{"formula": "S substituting for Al at the coincidence interface of NiAl(110) with N-terminated wurtzite AlN(000-1)", "case": "interfacial solute density of one atom per 0.93 nm², 8:11 surface cells in coincidence at 12.4°, AlN side strained by 3.7% and -2.7%", "xc": "DFT (r2SCAN)", "remark": "not checked against measurements; an idealized interface, with no sites tried inside the AlN; a lower, rearranged form isn't counted; the conductor would break within itself first", "ΔE_FS of a substitutional solute, bulk NiAl site to NiAl fracture surface (negative if bound) [eV]": -3.43}